Task: estimate the r2SCAN+rVV10 result for orthorhombic GeS(100)/tetragonal AgYTe2(101).
Answer: ideal work of separation 0.36 J/m², closest atomic contact across the interface 2.71 Å and interfacial dipole -0.59 eV

Q: What does r2SCAN+rVV10 give for tetragonal CuInSe2(110)/B3 BeTe(110)?
A: The work of separation W_sep is 1.16 J/m², the minimum atom–atom separation across the interface is 2.21 Å and the interfacial dipole is 0.04 eV.